Computed values

| crystal | space group | case | functional | remark | result |
|---|---|---|---|---|---|
| Co monomer on Cu(100) with a quarter of the first-layer atoms replaced by Ru | - | - | RPBE | not checked against measurements; a lower route may have been missed; the slab's magnetism may be an artefact; the added element's arrangement is assumed | Ea for hopping along the fast-diffusion direction 1.005 eV; E_exch, barrier for swapping with a top-layer atom 0.687 eV |
| cleavage of CH2CH* into CH2C* + H* on a D0₂₃ ZrAl3(110) slab terminated by Al | - | - | harmonic transition-state theory on rev-vdW-DF2 | this method missed its lab check on barriers | log₁₀ of the forward rate constant kf (s⁻¹) at 200 °C 5.9; log₁₀ of the forward rate constant kf (s⁻¹) at 300 °C 7.1; log₁₀ of the forward rate constant kf (s⁻¹) at 400 °C 7.9; log10 of the backward rate constant in site⁻¹ s⁻¹ at 300 °C and unit coverages 6.8 |
| glassy Ga2O3 | - | Ga atom (bonded to 4 O at 1.81 to 1.89 Å), quenched sample no. 7, free of defects | r²SCAN with semicore states | such values missed their lab check; a learned potential made the glass | gallium-71 quadrupolar coupling C_Q 22.1 MHz |
| gas-phase reaction Ti(tBu)(OMe)3 → Ti(OMe)3 + tBu | - | - | a collision-limit estimate on CCSD(T)//PBE0-D3(BJ) | not checked against measurements | log10 of an upper bound on the high-pressure rate constant in s⁻¹ at 200 °C -3.4; log10 of an upper bound on the high-pressure rate constant in s⁻¹ at 300 °C 0.8; log10 of an upper bound on the high-pressure rate constant in s⁻¹ at 400 °C 3.8 |
| monoclinic HfO2(001) on amorphous SiO2 | - | added F atom (bonded to 2 Hf at 2.08 to 2.10 Å with an angle of 153°; 0.9 Å into the monoclinic HfO2 from the interface) at an O vacancy with added 2 F (charge 0; 0.1 Å into the amorphous SiO2 from the interface) in a stack | r²SCAN ΔSCF on HSE06 geometries | atoms' shifts narrowly missed their lab check; one small model of the interface; atoms move off their sites | core-level F 1s binding energy (from the valence band maximum of monoclinic HfO2, calibrated to one measured line) 683.14 eV |
| clean tantalum (110) surface | - | ordered monolayer of the sulfonic acid C18H38O3S (R-SO3H → RSO3* + ½ H2, R = octadecyl), coverage 5.21 molecules nm⁻², 2 per surface cell | optB88-vdW on rev-vdW-DF2 geometries | this kind of calculation missed its lab check; such changes were mostly too negative; noisy by about 0.05 eV | work function change upon coating -3.05 eV |
| In-Zn-O in the amorphous phase (In:Zn at. ratio 2:1) | - | Zn atom (bonded to 4 O; 3.78 Å from the defect) at interstitial H (charge +1; as a hydroxyl; nearest metals Zn at 2.4 Å, Zn at 2.5 Å, Zn at 2.5 Å, In at 2.8 Å and Zn at 2.9 Å) | LAK on r²SCAN geometries | such values missed their lab check; a learned potential made the glass | ⁶⁷Zn quadrupolar coupling constant C_Q 20.9 MHz |
| pristine Mo(110) | - | band of the scissor of CH2 bonded to C and three Mo (one mode per cell) at the reacting site after the step Et* → CH2=CH2* + H* (earlier: Et is adsorbed alone), 1.1 nm² surface cell | rev-vdW-DF2 | such values missed their lab check in r2SCAN+rVV10; the product may have lower forms | wave number (harmonic) 1393 cm^-1 |
| trinickel aluminide | Pm-3m, cubic | random distribution of Al on the Ni sublattice, defect concentration 8% on the Ni sublattice, 5.8 per 100 sites overall, FM starting configuration | DFT (PBEsol) | - | crystal density 7.33 g/cm3; volumetric strain with respect to the ideal crystal with an equal number of sites (error bar of at least 0.5 percentage points) 2.2 % |
| the gas-phase ligand exchange Ga(CH3)3 + GeH4 → GaH(CH3)2 + GeH3CH3 | - | - | ωB97X-D3(BJ) | - | length of the reacting Ga–C bond in the first reactant 1.97 Å; BO_Mayer(Ga–C) of the reacting bond in reactant 1 1.03; first reactant's Hirshfeld charge on gallium 0.52 e; Ge–H interatomic distance for the bond undergoing reaction in the second reactant 1.53 Å; MBO of the reacting Ge–H bond in reactant 2 0.96; Hirshfeld charge on Ge in the second reactant 0.24 e |
| C | Fd-3m | Ba on C's site, charge +2, 2 unpaired electrons, no free-carrier scattering, 1e20 defects/cm³ | r²SCAN + T-matrix and Boltzmann transport | this method missed its lab check on dopants that give free carriers; leaves out scattering by the defect's spin or reorientation | κph at 300 K for a 20 nm phonon-boundary scattering length 58.6 W/m-K; κph at 300 K for a 100 nm phonon-boundary scattering length 148 W/m-K; κph at 300 K for a 1000 nm phonon-boundary scattering length 263 W/m-K |
| polar o-ZrO2 with 3.12% of the cations replaced by Be and 1.56% of the O sites left vacant as compensation | - | +2% biaxial strain relative to the polar phase's (001) plane, lowest-energy orientation for this phase, one Zr31BeO63 SQS cell | r2SCAN meta-GGA | not checked against measurements | film energy relative to the polar orthorhombic phase (Pca2_1) film -3.1 meV per formula unit |